First-principles data

compound  space group  case  functional  remark  result
stishovite (silica)  -  under uniaxial strain of -3.6% in the [110] direction, other dimensions fixed  PBEsol  -  mh* (harmonic average over directions) 1.163 m_e; E_strained − E_unstrained 22.80 meV atom⁻¹; uniaxial stress σ (positive in tension) -26.49 GPa
LiYS2  R-3m  on the lattice of LiYSe2  r²SCAN+rVV10  -  mh* (harmonic average over directions) 0.984 m_e
ordered In₀.₅Al₀.₅Sb  P4̄m2, tetragonal  -  LDA  -  mh* (harmonic average over directions) 0.062 m_e
ScGaN2  P3m1  -  r2SCAN  -  mh* (harmonic average over directions) 2.446 m_e
c-boron phosphide  -  ε_[001] = +1.6%, uniaxial  LDA  -  mh* (harmonic average over directions) 0.282 m_e; E_strained − E_unstrained 2.844 meV atom⁻¹; uniaxial stress σ (positive in tension) 5.234 GPa
Rb₂Sb₂Al₂O₇  P3̄m1, trigonal  lattice fixed to that of K₂Sb₂Al₂O₇  PBEsol  -  mh* (harmonic average over directions) 3.831 m_e
geikielite (MgTiO3)  R-3  on the lattice of MgGeO3  PBEsol  doubtful  mh* (harmonic average over directions) 2.296 m_e
BaCO3  R3m  -  PBEsol  -  mh* (harmonic average over directions) 2.483 m_e; GH 23.94 GPa; polycrystalline Young's modulus (Hill) 61.57 GPa; elastic constant C11 124.1 GPa; elastic constant C12 44.24 GPa
wurtzite magnesium selenide  -  +2% equibiaxial strain in (0001)  PBE  -  mh* (harmonic average over directions) 0.476 m_e; E_strained − E_unstrained 5.156 meV atom⁻¹; average of the two in-plane principal stresses (tension taken as positive) 1.342 GPa
Na₃ScIn₂S₆  C2/m, monoclinic  -  PBEsol  doubtful  mh* (harmonic average over directions) 1.064 m_e
half-Heusler ScNiSb  F4̄3m, cubic  at 7.5 GPa  r2SCAN  -  mh* (harmonic average over directions) 0.337 m_e
Sc₂AlN₃  I4/mmm, tetragonal  ε_[001] = +4.5%, uniaxial  PBEsol  doubtful: the gap is so narrow that the bands may be inverted  mh* (harmonic average over directions) 0.321 m_e
In2GaN3  Immm  -  PBEsol  -  mh* (harmonic average over directions) 0.642 m_e; GH 109.8 GPa; polycrystalline Young's modulus (Hill) 275.9 GPa; Poisson's ratio (Hill) 0.257; longitudinal sound velocity vl (polycrystalline) 6.411 km s⁻¹
Al2PSb  P3m1  at 2 GPa  PBE  -  mh* (harmonic average over directions) 0.270 m_e
Sc₂InAlN₄  Cmmm, orthorhombic  -  PBEsol  -  mh* (harmonic average over directions) 0.289 m_e
rock-salt silver chloride  -  at 2 GPa  PBE+D3(BJ)  -  mh* (harmonic average over directions) 0.666 m_e